First-principles data

hexagonal AsLi₂ (P-62c) by DFT-r2SCAN => formation energy from the elements -0.74 eV atom⁻¹
Ti8Nb (I4/mmm) by DFT-r2SCAN => formation energy from the elements 0.09 eV atom⁻¹